K3Ag2AuAs2 (C2/m), +2.4% biaxial strain in the (001) plane by r2SCAN → hole mass (harmonic mean over directions) 0.611 m_e, energy relative to the unstrained cell 3.928 meV/atom, mean in-plane stress, positive in tension 0.925 GPa
RhMnNi<sub>2</sub>Se<sub>8</sub> (No. 12), at 1 gigapascals by r2SCAN (remark: not the ground state) → net moment 0.24 μB per atom
Sc5MnPd4 (P4/mmm), spins ferromagnetic by MS0 (remark: doubtful) → largest spin moment on one atom 2.818 μB
MoSn<sub>2</sub>S<sub>4</sub>Se<sub>2</sub> (No. 12) by r²SCAN+rVV10 → density of states within about 0.2 eV of the Fermi level 0.191 states/eV per atom, spin polarisation near the Fermi level 66.16 %, largest spin moment on one atom 1.645 μB
Fe<sub>3</sub>CoNi<sub>12</sub> (No. 123) by HISS → volume 11.2 Å³ per atom
TiCoGe (No. 189), at 5 gigapascals by PBEsol → calculated band gap 0.00 eV
LaYFe2CGe2 (Cm), +0.5% uniaxial strain along [100] by r2SCAN → lattice constant a 10.95 Å, lattice constant b 4.026 Å, lattice constant c 7.021 Å, density 6.836 g/cm³, mean distance to the nearest neighbour 2.192 Å, shortest distance from La to its first shell of neighbours 2.723 Å
BaAgAsS<sub>4</sub> (No. 82) by SevenNet-0 (machine-learned potential) (remark: without LO-TO splitting) → top optical phonon 373 cm⁻¹